Calculated properties

silicon (001)-2x1 passivated with hydrogen except at the sites involved, reaction Br* + H* → HBr(g) (recombinative desorption) at facing atoms of two dimer rows (Si-Br and Ge-H), cell area 2.36 nm²
functional: rev-vdW-DF2//r²SCAN+rVV10
remark: not checked against measurements
reaction energy (to the separated products): 2.94 eV

SiN(C(CH3)(NCH3))(CH3)* + H* formation from SiHN(C(CH3)(NCH3))(CH3)* on (110)-oriented, Co/Si-terminated CoSi2
functional: r²SCAN+rVV10//rev-vdW-DF2
remark: not checked against measurements
reaction energy (each species adsorbed separately): -0.59 eV

the reaction Cu(hfac)* → Cu* + hfac* on Al/Cu-terminated η2-CuAl(001) (axes b < c < a), hfac: hexafluoroacetylacetonate
functional: rev-vdW-DF2
remark: this method puts whole depositions too far uphill
reaction energy (each species adsorbed separately): 0.12 eV

elementary step cyclo[CCH2CH2CHCHCH2CH2CH]* → cyclo[CCH2CH2CHCHCH2CHCH]* + H* on the Rh(100) surface
functional: optB88-vdW//rev-vdW-DF2
remark: not checked against measurements
reaction energy (each species adsorbed separately): -0.52 eV

the reaction SiCl2OCH(CH3)2* → SiClOCH(CH3)2* + Cl* on Si/Ti-terminated C54-TiSi2(131) (axes a < b < c)
functional: r²SCAN+rVV10//rev-vdW-DF2
remark: not checked against measurements
reaction energy (each species adsorbed separately): -1.06 eV

SiF3N(CH3)2(a) → SiF2N(CH3)2(a) + F(a) on Ti5Si3(0001)-Si/Ti
functional: optB88-vdW//rev-vdW-DF2
remark: not checked against measurements; the program warned about an electronic state
reaction energy (each species adsorbed separately): -1.44 eV

Co(PF3)4(a) → Co(PF3)3(a) + PF3(a) on the cobalt (0001) surface
functional: RPBE//rev-vdW-DF2
remark: this method puts whole depositions too far uphill; a bond is so stretched that an adsorbate may be little more than its pieces; a ligand is bound by another atom than usual
reaction energy (each species adsorbed separately): -1.85 eV

non-crystalline GeS2, reaction Ge-S + H2 → Ge-H + H-S of one molecule with one Ge-S bond, average of 3 typical bonds
functional: r²SCAN on r²SCAN+rVV10 geometries
remark: the same calculation in r2SCAN+rVV10 missed its lab check on reaction energies; a learned potential made the glass
reaction energy (from the free gas and the empty glass, negative if favourable): 0.47 eV

β-Si3N4(0001) functionalized with 6.0 NH2 and 6.0 NH per square nanometer, reaction N-AlEt2* + NH3 + NH3 → N-AlEt(NH2)* + C2H6 + NH3 (co-reactant's ligand exchange; following N-H* + AlEt3 → N-AlEt2* + C2H6; the grafted Al is bonded to one N and two NH2 of the surface), cell area 1.50 nm²
functional: HSE06-D3(BJ)//r²SCAN+rVV10 with a ωB97M-V cluster correction
remark: not checked against measurements
reaction energy (from the separated reactants to the separated products): -0.53 eV
reaction energy (from the separated reactants to the adsorbed products, before desorption): -1.06 eV
desorption energy of both gaseous products: 0.53 eV

decomposition of adsorbed CCCHCC to adsorbed CCHCC and adsorbed atomic carbon on Al/Ru-terminated RuAl(110)
functional: r²SCAN+rVV10//rev-vdW-DF2
remark: not checked against measurements; the slab's lower magnetic state isn't used
reaction energy (each species adsorbed separately): -0.29 eV

amorphous SiO2 surface with an OH density of 4.1 nm⁻², reaction O-H* + O-AlBr2* → (O)2AlBr* + HBr (later ligand exchange; following O-H* + AlBr3 → O-AlBr2* + HBr; the grafted Al is bonded to one O and one OH of the surface), 1.45 nm² supercell
functional: ωB97M-V//r²SCAN+rVV10
remark: not checked against measurements; one patch of a glass that a learned potential made; other bonds change too
reaction energy (to the separated products): 1.77 eV
reaction energy (to the adsorbed products, before desorption): 1.05 eV
desorption energy of the gaseous product: 0.72 eV

clean m-ZrO2(001), etch step *OH + *OH → *O + H2O(g) (H2O forming from OH and a neighbouring OH; once the site has reacted with 2 HBr), 1.07 nm² supercell
functional: HSE06-D3(BJ)//r²SCAN+rVV10
remark: not checked against measurements; the initial surface may have a lower form; the surface is metastable, as it has a lower form
reaction energy (to the separated products): 1.31 eV

the reaction O3* → O2* + O* on Ru(0001) precovered with 5.9 Cl per nm², 1.02 nm² cell
functional: RPBE//rev-vdW-DF2
remark: not checked against measurements; an adsorbed state may be short-lived; it may split as it lands
reaction energy (each species adsorbed separately): -2.60 eV

Si(100)-2×1 with the dangling bond of every dimer atom saturated by one F, etch step (*Si)2(*SiF)SiF + F2(g) → (*Si)(*SiF)SiF2 + *SiF (F2 breaking the Si-Si back bond; doped with P; P in place of a subsurface Si, two bonds from the site), cell area 1.18 nm²
functional: RPBE//r²SCAN+rVV10
remark: not checked against measurements; a state is metallic, and so sensitive to the k-mesh; for very heavy doping, and the dopant's effect is uncertain by about 0.1 eV
reaction energy (from the separated reactants to the product): -6.10 eV

dissociation of adsorbed HCOOH into adsorbed HCOO and H on the Ir(111) surface precovered with 1.9 MeCp ligands per nm², supercell area of 1.61 nm²
functional: optB88-vdW//rev-vdW-DF2
remark: not checked against measurements
reaction energy (each species adsorbed separately): -0.64 eV

surface reaction HfF(a) → Hf(a) + F(a) on Si-terminated HfSi(210), indexed with b < c < a
functional: r²SCAN+rVV10//rev-vdW-DF2
remark: this method puts whole depositions too far uphill
reaction energy (each species adsorbed separately): 1.10 eV